Computed values

r2SCAN meta-GGA predicts that CsCd4P2As in P4/mmm has a formation enthalpy of -0.32 eV atom⁻¹.

PET-MAD-S 1.6 (machine-learned potential) gives cristobalite-type PNO in I212121, No. 24 ((010) plane strained biaxially by -1%) a min. optical phonon freq. at Γ (imag. as negative) of 227.0 1/cm, a Tr(κ_L)/3 at room temperature of 54.52 W m⁻¹ K⁻¹ and an average lattice thermal conductivity of the isotopically pure crystal at room temperature of 54.59 W m⁻¹ K⁻¹.

DFT (PBEsol) gives AgCd2GaSe4 in I-42m, No. 121 (remark: without LO-TO splitting) a highest optical phonon frequency at Γ of 234 1/cm.

r2SCAN meta-GGA gives LuTaS4 in P2/c, No. 13 a mean atomic volume of 21.2 Å³ per atom.

HSE06 hybrid DFT predicts that Hf7Ir in I4/mmm, No. 139 has a calculated electronic band gap of 0.00 eV.

r2SCAN meta-GGA gives InGaAsSb in P-4m2 a min. optical phonon freq. at Γ (imag. as negative) of 44.22 1/cm.

DFT (PBEsol) gives AgIn2NiBiSb in C2, No. 5 (under 2 GPa) an electronic density of states near the Fermi level (within about 0.2 eV) of 0.464 states/eV per atom.

vdW-DF3-opt2 predicts that Rb2Cd2F4BrCl in I4mm has a formation enthalpy of -2.17 eV atom⁻¹.

optB88-vdW predicts that HfSn3O8 in P-4m2, No. 115 (uniaxial [001] strain of -0.5%) has an energy relative to the unstrained structure of 0.091 meV atom⁻¹ and a σ (uniaxial, tension positive) of -0.477 GPa.

DFT (PBEsol) predicts that In3P2As in P63mc, No. 186 (remark: without LO-TO splitting) has a highest optical phonon frequency at Γ of 327 1/cm.

r2SCAN+D3(BJ) gives 1T-HfS2 in P-3m1 (-1.5% uniaxial strain along [11-20]) an a-axis length of 3.614 Å, a cell parameter along the c axis of 5.879 Å, a density of 6.114 g cm⁻³, an average nearest-neighbor distance ⟨d_NN⟩ of 2.525 Å, a shortest S–neighbor distance in the first coordination shell of 2.525 Å and a longest S bond length in the first coordination shell of 2.538 Å. Experiment gives unstrained HfS2 (C6, P-3m1) a = 3.622, c = 5.88 Å. Experiment gives unstrained HfS2 (P-3m1) a density of 6.18 g/cm³ (pycnometry).

r2SCAN meta-GGA predicts that TaRhCoZn in I-4m2 (at 5 GPa) has a min. optical phonon freq. at Γ (imag. as negative) of 150.6 1/cm.

r2SCAN+D3(BJ) predicts that antifluorite dilithium telluride has a min. optical phonon freq. at Γ (imag. as negative) of 266.9 1/cm, an average high-frequency dielectric constant of 4.604, a mean long-wavelength refractive index of 2.146 and a birefringence Δn (n_e − n_o) of 0.000.

HSE06 hybrid DFT gives Rb2BiSbO4 in C2, No. 5 a calculated electronic band gap of 3.01 eV.

SOGGA11 predicts that Pd6In3Hf2Ga in Cmmm, No. 65 has a formation enthalpy of -0.65 eV atom⁻¹.

rMGGAC predicts that HgHfI6 in R-3 has an electron effective mass of 0.85 m0.

HSE06 hybrid DFT gives NbPtGa in F-43m, No. 216 a calculated lowest direct bandgap of 1.093 eV and a hole conductivity effective mass (directional harmonic mean) of 0.244 m0.

DFT (PBEsol) predicts that MgCd3S2Se2 in R3m, No. 160 has a hole conductivity effective mass (directional harmonic mean) of 0.283 m0, a VRH shear modulus G of 16.33 GPa, a polycrystalline Young's modulus (Hill) of 44.57 GPa, a C11 of 81.90 GPa and a C12 of 43.59 GPa.

HSE06 hybrid DFT predicts that Sr2LaHfO6 in C2/m, No. 12 (remark: doubtful: a missing or small moment may come from starting with too little spin, or none) has a calculated electronic band gap of 0.00 eV.

vdW-DF3-opt1 predicts that GeSe2 (germanium(IV) selenide) in I41/amd, No. 141 (remark: without LO-TO splitting) has a highest optical phonon frequency at Γ of 155 1/cm.

r2SCAN meta-GGA gives Cs2BaCl2Br2 in I4/mmm an average high-frequency dielectric constant of 2.416, a mean long-wavelength refractive index of 1.554 and a birefringence Δn (n_e − n_o) of 0.034.

r2SCAN+SOC gives La5YAu4Zn2 in I4mm, No. 107 an electronic density of states near the Fermi level (within about 0.4 eV) of 0.787 states/eV per atom and a mixing enthalpy with respect to P4/mmm Y3Au2Zn and P4/mmm La3Au2Zn of 6.365 meV atom⁻¹.

r2SCAN+rVV10 predicts that LiFeZr2O6 in R3 has a calculated electronic band gap of 1.95 eV.

DFT-LDA predicts that HfNi2B2 in I4/mmm, No. 139 has an electronic density of states near the Fermi level (within about 0.2 eV) of 0.541 states/eV per atom.